Formula	Space group	Theory	Long-wavelength index of refraction	High-frequency dielectric constant ε$_∞$	Real part of the complex refractive index at 589 nm	Long-wavelength Δn	Optical birefringence at 589 nm	Photon energy hν at the 1 per micron onset of direct absorption [eV]
CuYSrS$_3$	Cmcm, no. 63	r2SCAN shifted to the HSE06 gap	2.40	5.77	2.54	0.078	0.087	2.93